At the r2SCAN meta-GGA level, Bi4 Hf5 (I4/m, tetragonal) shows a shear modulus of 22 GPa and a Young's modulus of 58 GPa.
At the r²SCAN+rVV10 level, Ca2NbN2 (P-3m1) shows a shear modulus of 32 GPa and a Young's modulus of 87 GPa.
According to r²SCAN+rVV10, Cd1 Mg2 S5 Zn2 (I4̄m2, tetragonal) has a shear modulus of 24 GPa and a Young's modulus of 63 GPa.
At the r2SCAN meta-GGA level, Li2SrAg2 (P4/mmm) shows a shear modulus of 13 GPa and a Young's modulus of 35 GPa.